Calculated properties

| compound | case | functional | remark | electric quadrupole coupling constant C_Q of the O-17 nucleus [MHz] |
|---|---|---|---|---|
| InGaZnO₄ (amorphous, quench rate = 270 K/ps) | O atom (bonded to 2 Ga and 2 Zn at 1.90 to 2.10 Å), pristine, quenched model 8 | r2SCAN with semicore states | such values missed their lab check; a learned potential made the glass | -2.11 |
| amorphous In-Ga-Zn oxide (In:Ga:Zn = 4:1:1) | O atom (bonded to 2 In and 1 Ga; 2.73 Å from the defect) at an O vacancy holding one H (charge -1; as H on metal; the missing O was bonded to 2 In and 1 Ga; nearest metals In at 1.7 Å, In at 1.8 Å, In at 2.1 Å, In at 3.0 Å and In at 3.6 Å) | HSE06 on r2SCAN geometries | such values missed their lab check; a learned potential made the glass; it may ionize in a larger cell; metals trap two of the electrons, and in HSE06 such forms are almost never as stable as charge +1 | -3.78 |